Calculated properties

* amorphous InGaZnO4 surface bearing 6.9 OH groups per nm², reaction O-TaCl4* + H2O → O-TaCl3(OH)* + HCl (co-reactant's ligand exchange; following O-H* + TaCl5 → O-TaCl4* + HCl; the grafted Ta is bonded to one O and one OH of the surface), surface cell area 1.16 nm²: ωB97M-V//r²SCAN+rVV10 (remark: r2SCAN+rVV10 missed its lab check on barriers; a higher saddle may lie on the way; one patch of a glass that a learned potential made) reverse barrier (largest rise from a minimum to a saddle) 0.35 eV
* Si(OH)3–CH3 + HF2⁻(aq) (Si–C cleavage, low-k SiCOH cluster model), 4 additional explicit water molecules, 1 M etchant, associative mechanism: B3LYP-D4/C-PCM (remark: this method missed its lab check) Gibbs energy rise at 25 °C (between the two points that set ωB97M-V's barrier) 177.1 kJ/mol
* O vacancy plus added NH near the interface between amorphous HfO2 and the amorphous In2O3 beneath it, z = 2.0 Å into amorphous HfO2, with z = 0 at interface 1: HSE06 (remark: one site in one model; the passivant doesn't stay bonded at the defect) net spin moment (charge state +5) 1 μB, largest Hirshfeld spin of one atom, on N (charge state +5) 0.43 μB
* amorphous In-Zn-O with In:Zn = 5:1, In atom (bonded to 6 O; 2.61 Å from the defect) at interstitial H (charge +1; as a hydroxyl; nearest metals In at 2.6 Å, In at 2.7 Å, In at 2.8 Å, In at 2.9 Å and In at 3.0 Å): r2SCAN (remark: not checked against measurements; a learned potential made the glass; without the cell's charged background, about 0.2 eV higher per unit of positive charge; with the core hole its sign may differ) initial-state In 1s binding-energy shift (relative to its element's mean in the defect-free film) 0.48 eV, initial-state In 1s binding-energy shift (relative to the same atom without the defect) 0.22 eV